Calculations on Co(0001)/1L HfSe2 with r2SCAN+rVV10 with HSE06 band edges (remark: this method failed a lab check: a barrier's change between two contacts, against spectra) yield an n-SBH of 0.213 eV and a p-SBH of 0.923 eV.
With r2SCAN+rVV10, we obtain for WSi2(101) [I4/mmm] deposited on LaYO3(001) [Pnma] a shortest interatomic distance across the interface of 1.70 angstrom and an interface dipole barrier of 2.90 eV.
Calculations on a Ge2Sb2Te5(0001) [P-3m1]/HfZrO4(001) [P-1] [baddeleyite (001)] heterostructure with r2SCAN+rVV10 with HSE06 band edges yield a VBM of the film relative to the substrate of 3.21 eV and a CBM of the film relative to the substrate of -1.82 eV.
With r2SCAN+rVV10, we obtain for YSe(100) [Fm-3m] deposited on Ir(100) [Fm-3m] a W_sep of 3.25 J/m², a shortest interatomic distance across the interface of 2.68 angstrom and a contact potential difference V_CPD of -3.06 eV.
With r2SCAN+rVV10 with HSE06 band edges, we obtain for a SrFI/GaTe heterobilayer a CBM of the top layer relative to the bottom layer of 1.72 eV.
Calculations on a PbI2(0001) [P63mc]/Al2O3(0001) [R-3c] heterostructure with r2SCAN+rVV10 with HSE06 band edges yield a VBM of the film relative to the substrate of -0.140 eV and a CBM of the film relative to the substrate of -6.14 eV.
With DFT-r2SCAN, we obtain for the C49-TiSi2/AlGaSb2(110) metal-semiconductor junction an interfacial energy γ of 0.838 J/m².
Calculations on I4/mmm Ca4As2O(001) on R-3m Ca2AsI(0001), fit 2 with r2SCAN+rVV10 yield a W_sep of 0.227 J/m², a shortest interatomic distance across the interface of 3.20 angstrom and an interface dipole barrier of 0.103 eV.
With r2SCAN+rVV10 with HSE06 band edges, we obtain for an AgIn5Se8(001) [P-42m]/SrZrO3(100) [Pm-3m] heterostructure a VBM of the film relative to the substrate of -0.255 eV and a CBM of the film relative to the substrate of -3.92 eV.
With r2SCAN+rVV10 with HSE06 band edges, we obtain for a KDyS2(10-11) [R-3m]/Si(100) [Fd-3m] heterostructure (remark: 4f levels left out) a VBM of the film relative to the substrate of -1.78 eV and a CBM of the film relative to the substrate of 0.263 eV.
With r2SCAN+rVV10, we obtain for an Au(001) coating on B-type pentoxide-type Nb2O5(100) (remark: this method failed a lab check: a work of adhesion's change between two substrates) a W_sep of 0.640 J/m², a min(W_sep, 2γ_metal) of 0.642 J/m² and a wetting angle θ of 123 °.
With r2SCAN+rVV10 with HSE06 band edges, we obtain for MgGeAs2(100) [I-42d] contacted by Ti3SiC2(0001) [P63/mmc] (remark: this method failed a lab check: a barrier's change between two metals on one substrate) an n-SBH of 0.783 eV and a p-SBH of 0.730 eV.
Calculations on RuAl(110) on AlF3(11−20) (rhombohedral trifluoride structure) with r2SCAN+rVV10 yield an interfacial spacing d of 2.56 angstrom.
With r2SCAN+rVV10, we obtain for BaHCl(101) [P4/nmm] deposited on Ge(110) [Fd-3m], coincidence cell 2 a W_sep of 0.718 J/m², a shortest interatomic distance across the interface of 1.55 angstrom and an interface dipole barrier of -0.972 eV.
With r2SCAN+rVV10, we obtain for Hf5Te4(100) [I4/m] deposited on TaRuSb(110) [F-43m] (remark: this method failed a lab check: work of separation) a W_sep of 1.94 J/m².
With r2SCAN+rVV10, we obtain for P-3m1 ZrSe2(0001) on Pnnm RuP2(010) a W_sep of 0.458 J/m², a shortest interatomic distance across the interface of 2.33 angstrom and an interface dipole barrier of 0.147 eV.
With r2SCAN+rVV10 with HSE06 band edges, we obtain for an InVO4(011) [Cmcm]/SrTiO3(100) [Pm-3m] heterostructure a VBM of the film relative to the substrate of -1.26 eV and a CBM of the film relative to the substrate of 0.0561 eV.
Calculations on Ga2 O4 Pb1(100) (Ama2) (alternative termination) with DFT-r2SCAN yield a γ_surf of 0.82 J/m².
Calculations on WSe2(0001) [P63/mmc] contacted by NbGe2(0001) [P6222] with r2SCAN+rVV10 with HSE06 band edges (remark: this method failed a lab check: a barrier's change between two metals on one substrate) yield an n-SBH of 0.481 eV and a p-SBH of 0.934 eV.
With r2SCAN+rVV10 with HSE06 band edges, we obtain for a NdSe2(100) [P21/c]/BaSnO3(100) [Pm-3m] heterostructure (remark: 4f levels left out) a VBM of the film relative to the substrate of 2.86 eV and a CBM of the film relative to the substrate of 0.718 eV.
Calculations on Rh(111) on Al2SiO5(101) (andalusite structure) with r2SCAN+rVV10 (remark: this method failed a lab check: a work of adhesion's change between two substrates) yield a W_sep of 0.950 J/m², a min(W_sep, 2γ_metal) of 0.952 J/m² and a wetting angle θ of 130 °.
With r2SCAN+rVV10 with HSE06 band edges, we obtain for P4mm BaTiO3(100) on P42/m PdS(001) a VBM of the film relative to the substrate of -1.95 eV and a CBM of the film relative to the substrate of 0.456 eV.
Calculations on P-3m1 Sb2Te(0001) on P63mc CdS(11-20) with r2SCAN+rVV10 (remark: this method failed a lab check: work of separation) yield a W_sep of 0.269 J/m².
With a dielectric-dependent hybrid with spin–orbit coupling, we obtain for the LaGa0.75Sc0.25O3/K0.5Ag0.5Nb0.75Sb0.25O3 heterojunction on a (001) LaGaO3 substrate (remark: this method failed a lab check: barrier for electrons) a CBM of the second layer relative to the first layer of -3.43 eV.